Calculated properties

- C28H20Br2HgN8O2 (P-1): r²SCAN+rVV10 electron effective mass along a 2.2 mₑ, electron effective mass me* at 2° from c 31 mₑ
- K2TcOCl5 (Pnma): r²SCAN+rVV10 electron effective mass along [010] 1.4 mₑ, electron effective mass along a 25 mₑ
- VOF3 (Pc): r²SCAN+rVV10 c-axis electron effective mass 2.2 mₑ, electron effective mass along [010] 15 mₑ
- U3F12·H2O (Cm): r²SCAN+U electron effective mass along [010] 45 mₑ
- BaIn2TiF8 (P2/m): r²SCAN+U effective electron mass at 2° to the a direction 2.6 mₑ, me* at 2° from the ab-plane normal 4.2 mₑ, electron effective mass along [010] 5.9 mₑ
- Ba2Cu2TeSeF2 (P4mm): r2SCAN in-plane electron effective mass m*ab 0.29 mₑ, c-axis electron effective mass 1.4 mₑ
- RbFeS2 (Immm): r²SCAN+rVV10 electron effective mass along a 2.9 mₑ, electron effective mass along [010] 12 mₑ, c-axis electron effective mass 48 mₑ
- olivine MnPO4: r²SCAN+U electron effective mass along [010] 1.9 mₑ, c-axis electron effective mass 2.4 mₑ, electron effective mass along a 2.7 mₑ
- Ga2Mo3O12 (Pbcn): r2SCAN electron effective mass along [010] 6.6 mₑ, c-axis electron effective mass 7.4 mₑ, electron effective mass along a 22 mₑ
- AgBSe2 (Cm): r²SCAN+rVV10 conduction-band effective mass at 29° from [101] 0.14 mₑ, conduction-band effective mass at 12° from [10−1] 0.27 mₑ, electron effective mass along [010] 2.4 mₑ
- CsRbF3 (Cm): r2SCAN electron effective mass along a 3.9 mₑ, electron effective mass along [010] 11 mₑ
- BiScV2O8 (P-3m1): r2SCAN in-plane electron effective mass m*ab 1.2 mₑ, c-axis electron effective mass 32 mₑ
- Na2YPuO6 (R3): r2SCAN in-plane electron effective mass m*ab 7.2 mₑ, c-axis electron effective mass 12 mₑ
- NaYbCl4 (P2/c): r²SCAN+rVV10 electron effective mass along a 26 mₑ
- RbCuH2F8 (C2/m): r2SCAN electron effective mass along [010] 5.0 mₑ, electron effective mass along a 8.4 mₑ
- C6H6CdN10O2S (P-1): r²SCAN+rVV10 electron effective mass me* at 10° from c 3.3 mₑ, conduction-band effective mass at 25° from [1−10] 14 mₑ, conduction-band effective mass at 19° from [110] 26 mₑ